Compound	Case	Theory	Remark	E_seg (vs. middle of the slab, negative = favorable) [eV per Si]
slab model of the monoclinic HfO2 (-111) surface (P21/c, free-standing, 6 cation layers)	bare, doped with 1 Si for Hf per 44 Å² cell, dopants in the outermost cation layer	one-shot HSE06 on r2SCAN+rVV10 orbitals and geometries	the same calculation in r2SCAN+rVV10 missed its lab check	-1.224
freestanding ZrO2 membrane with (101) faces and 6 cation layers, derived from the tetragonal P42/nmc polymorph	indexed on a 3.6 × 3.6 × 5.2 Å cell, bare, doped with 1 Si for Zr per 45 Å² cell, dopants in the second cation layer	PBEsol on r2SCAN+rVV10 geometries	the same calculation in r2SCAN+rVV10 missed its lab check	-0.151